According to r2SCAN+rVV10, the (100) face of Al2GaInP4 (I-42m, tetragonal) (film thickness 11.1 Å) has an ionization potential of 5.60 eV. According to optB86b-vdW, the (101) face of Bi4Ni (P4/nbm, tetragonal) (film thickness 9.0 Å) (remark: doubtful: it includes the strain energy of another functional's geometry) has a specific surface energy of 0.54 J m⁻². According to r2SCAN meta-GGA, Au_Mg in ZrMg2O4 (I41/amd, tetragonal) (1 in every 8 substituted) has a cell length a of 6.143 Å, a c lattice constant of 8.782 Å, a doped-site bond distance d_avg, averaged over the 6 nearest neighbours of 2.318 Å and a ΔV/V (per-atom volumes) of 3.007 %. At the HISS level, the (010) surface of Sc3RhCo2Ge3 (Amm2) (5.5 Å film) (remark: doubtful: it includes the strain energy of another functional's geometry) shows a specific surface energy of 1.33 J m⁻². At the optB86b-vdW level, the (100) face of AgRhTe4 (P2/m, monoclinic) (film thickness 20.5 Å) shows a near-Fermi-level density of states (DOS, window half-width ≈ 0.2 eV) of 0.352 states/eV per atom. At the TPSSh level, Se_Cl in InBaLiCl6 (P312, trigonal) (5.56% Se doping) shows a theoretical largest energy gap near the Fermi level of 1.770 eV, a theoretical electronic gap between occupied and empty levels of 1.725 eV, a cell spin magnetic moment of 1 Bohr magnetons and a maximum spin magnetic moment on a single atom of 0.538 Bohr magnetons. According to HSE06 hybrid DFT, neutral Mg_Sc in HfSc2Mg (P4/mmm, tetragonal) (supercell size: 48 atoms) has a near-Fermi-level density of states (DOS, window half-width ≈ 0.4 eV) of 0.675 states/eV per atom. At the TM level, LaAu4 (I4/mmm) (remark: doubtful: it includes the strain energy of another functional's geometry) shows an E_f of -0.48 eV per atom. At the r2SCAN meta-GGA level, the (100) surface of RbKPtTe2 (Imm2) (10.0 Å film) shows a specific surface energy of 0.72 J m⁻². At the r2SCAN meta-GGA level, ZnCo3C (R-3m, rhombohedral) shows a cell length a of 5.317 Å and a c lattice constant of 6.514 Å. At the r2SCAN meta-GGA level, the (10-10) surface of LaNi3Si2 (P63/mmc) (6.8 Å film) shows a mean nearest-neighbour distance of 2.372 Å, a separation of the film's two opposite outermost atomic planes of 5.371 Å and a shortest nearest-neighbor distance of 2.172 Å. According to GGA-PBEsol, the (110) face of NiPt2CoFe4 (P4mm, tetragonal) (film thickness 5.7 Å) has a workfunction of 5.00 eV. According to r2SCAN+SOC, neutral N_i in AgY2Ge2 (P4/mbm, tetragonal) (supercell size: 30 atoms) has a near-Fermi-level density of states (DOS, window half-width ≈ 0.4 eV) of 0.355 states/eV per atom. At the GGA-PBEsol level, the (110) face of PdMoHf2 (P4/mmm, tetragonal) (film thickness 4.7 Å) shows a near-Fermi-level density of states (DOS, window half-width ≈ 0.2 eV) of 1.225 states/eV per atom. At the DSH level, Co_Ge in hafnium germanate (I41/a, tetragonal) (1 in every 8 substituted) (remark: doubtful: the run may have ended in a false, metastable or unconverged electronic or spin state) shows a theoretical largest energy gap near the Fermi level of 3.651 eV, a theoretical electronic gap between occupied and empty levels of 1.443 eV, a cell spin magnetic moment of 3 Bohr magnetons and a maximum spin magnetic moment on a single atom of 3.233 Bohr magnetons. According to GGA-PBEsol, the (001) surface of orthorhombic SrSnO3 (Pnma) (8.6 Å film) has an electron affinity χ of 4.64 eV. According to r2SCAN meta-GGA, Bi_Te (site 4 of 4) in HgCd5S2Te4 (P3m1, trigonal) (1 in every 12 substituted) has a substitutional energy of 1.84 eV. At the r2SCAN meta-GGA level, Hf4C3S (R-3m, rhombohedral) shows a cell length a of 3.353 Å and a c lattice constant of 33.98 Å. According to GGA-PBEsol, a (0001) film of Ti3Mo2 (about 9 Å thick ({111} on the underlying cubic axes), with Mn for the outermost Ti) has a near-Fermi-level density of states (DOS, window half-width ≈ 0.2 eV) of 0.929 states/eV per atom. At the HSEsol level, Pb_Si in SnZn2SiP4 (I-4, tetragonal) (1 in every 5 substituted) shows a theoretical largest energy gap near the Fermi level of 1.920 eV and a theoretical electronic gap between occupied and empty levels of 1.920 eV. According to OFR2, ZnIr3Fe2 (P4/mmm, tetragonal) has a near-Fermi-level density of states (DOS, window half-width ≈ 0.2 eV) of 0.873 states/eV per atom, a DOS spin polarization near EF of 7.57 % and a maximum spin magnetic moment on a single atom of 2.009 Bohr magnetons. At the DFT-LDA level, ordered Sn0.3125Ge0.4375Si0.25 (P3m1, trigonal) shows a theoretical electronic gap between occupied and empty levels of 0.000 eV. At the PET-OMat-S (machine-learned potential) level, Ni6PtCoMn (Cm, monoclinic) shows a mean atomic volume of 11.6 Å^3/atom. At the vdW-DF2 level, Rb4K8SbAsBi2 (Imm2, orthorhombic) (remark: doubtful: it includes the strain energy of another functional's geometry) shows an E_f of -0.52 eV per atom.